First-principles data

[HSE06@PBE] Sn₂PtS₄Se₂, nanosheet, +0.8% biaxial strain in its plane: calculated minimum vertical band gap = 2.402 eV